In3S2 (C2/m) was studied in HISS, where its calculated bandgap energy equals 0.0 eV. tetragonal CuWTi2 (#123) (keeping the Ti2WAl lattice) was studied in HSE06, where its calculated bandgap energy equals 0.0 eV.